Calculated properties

Task: estimate the PBEsol+SOC result for RaAg2SiS4 [I-42m].
Answer: heat of formation -0.89 eV atom⁻¹

Task: estimate the SCAN+rVV10 result for TaTiSiC3 [P3m1].
Answer: heat of formation -0.14 eV atom⁻¹